When the Sn_{Sb} defect in LiCu2SbSe4 (space group I-42m) (1/4 substitution) is calculated with BEEF-vdW (remark: doubtful: it includes the strain energy of another functional's geometry), the ΔE_sub is -0.71 eV.
When Te substituting for I in Ba2AgO6I (space group R-3) (1 in 4) is calculated with PBEsol+D3(BJ) (remark: doubtful: it includes the strain energy of another functional's geometry), the ΔE_sub is -1.46 eV.
We ran SOGGA11 on the B_{Sn} defect in stannite-type CZTSe (1/4 substitution) (remark: doubtful: it includes the strain energy of another functional's geometry) and found that its ΔE_sub is 1.14 eV.
When Sb substituting for Te in Mo3S3Se2Te (space group P3m1) (1 in 4) is calculated with PET-OMat-S+D3(BJ) (machine-learned potential), the ΔE_sub is 0.51 eV.
When the Na_{K} defect in potassium hydrosulfide (space group R3m) (1/12 substitution) is calculated with MACE-MPA-0 (machine-learned potential), the ΔE_sub is 0.51 eV.
We ran r2SCAN+rVV10 on Fe substituting for Co (site 4 of 4) in TiTaNb2Co8 (space group P3m1) (1 in 24) (remark: doubtful: it includes the strain energy of another functional's geometry) and found that its ΔE_sub is 0.01 eV.
When Nb substituting for Cu in Au3Cu (space group Pm-3m) (1 in 8) is calculated with optPBE-vdW (remark: doubtful: it includes the strain energy of another functional's geometry), the ΔE_sub is 0.64 eV.
When the Sb_{S} defect in ordered NbWS0.5Te3.5 (space group P3m1) (1/4 substitution) is calculated with r2SCAN+rVV10, the ΔE_sub is 1.64 eV.
We ran DFT-PBEsol on the Nb_{Ta} defect in Ti3TaIn2C2 (space group P3m1) (1/4 substitution) and found that its ΔE_sub is -0.04 eV.
We ran r2SCAN+SOC on the Na_{Ti} defect in Ti2Ag (space group I4/mmm) (1/18 substitution) (remark: doubtful: it includes the strain energy of another functional's geometry) and found that its ΔE_sub is 2.25 eV.
We ran r2SCAN+D3(BJ)-ATM on the P_{S} defect (next to 1 Cu and 3 Sc) in YSc4CuS8 (space group R3m) (1/16 substitution) and found that its ΔE_sub is 2.94 eV.
We ran hybrid DFT (HSE06) on As substituting for S in a sheet of NbS2 (1 in 24) (remark: doubtful: it includes the strain energy of another functional's geometry) and found that its ΔE_sub is 0.58 eV.
When the Ni_{Si} defect (site 1 of 2) in β-B3Si (1/8 substitution) is calculated with r2SCAN+rVV10, the ΔE_sub is 2.09 eV.
When the Fe_{Cr} defect in Hf2TiCrN4 (space group I-4m2) (1/4 substitution) is calculated with DFT-PBEsol, the ΔE_sub is 0.70 eV.
When the Bi_{Tc} defect in SrTcO3 (space group C2/m) (1/6 substitution) is calculated with TM (remark: doubtful: it includes the strain energy of another functional's geometry), the ΔE_sub is 3.14 eV.
We ran DFT-PBEsol on Au substituting for Ir (next to 4 Ir, 6 Ta and 2 W) in Ta3WIr4 (space group Pmmm) (1 in 16) and found that its ΔE_sub is 1.00 eV.
We ran r2SCAN+SOC on Lu substituting for Mo in MoP2 (space group Cmc21) (1 in 12) and found that its ΔE_sub is 0.31 eV.
We ran rev-vdW-DF2 on the Te_{Se} defect in Sc5Se4 (space group I4/m) (1/12 substitution) (remark: doubtful: it includes the strain energy of another functional's geometry) and found that its ΔE_sub is 0.75 eV.
When the Au_{Zn} defect (4-fold site) in Zn2VO4 (space group Imma) (1/8 substitution) is calculated with hybrid DFT (HSE06), the ΔE_sub is 5.19 eV.
We ran rev-vdW-DF2 on the K_{Sr} defect (12-fold site) in strontium pyrotantalate (space group Cmcm) (1/8 substitution) (remark: doubtful: it includes the strain energy of another functional's geometry) and found that its ΔE_sub is 4.44 eV.
When Ru substituting for Ir in Ir2NiGa (space group Fm-3m) (1 in 16) is calculated with MACE-MPA-0 (machine-learned potential), the ΔE_sub is 0.13 eV.
When the Cu_{Zn} defect (site 5 of 6) in Zn6STe5 (space group Pm) (1/12 substitution) is calculated with hybrid DFT (HSE06) (remark: doubtful: it includes the strain energy of another functional's geometry), the ΔE_sub is 1.38 eV.
We ran hybrid DFT (HSE06) on the Zr_{Ta} defect (site 3 of 3) in ordered Ta0.75Nb0.25Mo (space group P4/mmm) (1/12 substitution) and found that its ΔE_sub is 0.91 eV.
We ran MS1 on the Ta_{Zr} defect in SrLa2ZrO6 (space group R3) (1/4 substitution) (remark: doubtful: it includes the strain energy of another functional's geometry) and found that its ΔE_sub is 3.34 eV.
When the Sn_{Ga} defect (next to 4 Sb) in Ga4Al2AsSb5 (space group P1) (1/12 substitution) is calculated with DFT (LDA) (remark: doubtful), the ΔE_sub is 0.96 eV.
We ran DFT (LDA) on the S_{O} defect in Y6In2CO (space group Fm-3m) (1/4 substitution) (remark: doubtful: it includes the strain energy of another functional's geometry) and found that its ΔE_sub is 3.68 eV.
When the Hg_{Ga} defect (5-fold site) in Ca2CuGa3Al4 (space group C222) (1/9 substitution) is calculated with DFT-PBEsol, the ΔE_sub is -0.01 eV.
When the Ag_{Ti} defect (next to 12 Co and 4 Ti) in Ti3NbCo8 (space group Cm) (1/9 substitution) is calculated with PET-OMAD-S (machine-learned potential), the ΔE_sub is 1.68 eV.
We ran DFT (r2SCAN) on the Te_{Sb} defect (site 4 of 4) in HgGa4Sb4Se (space group Cm) (1/12 substitution) (remark: doubtful) and found that its ΔE_sub is 0.35 eV.
When the Tl_{Al} defect in UNi4Al (space group F-43m) (1/4 substitution) is calculated with DFT (LDA), the ΔE_sub is 1.33 eV.
When the Bi_{Se} defect in MgZn5S5Se (space group P3m1) (1/4 substitution) is calculated with MS1 (remark: doubtful: it includes the strain energy of another functional's geometry), the ΔE_sub is 3.01 eV.
When the Ti_{V} defect in Nb2VAu2 (space group I4/mmm) (1/5 substitution) is calculated with hybrid DFT (HSE06), the ΔE_sub is 0.20 eV.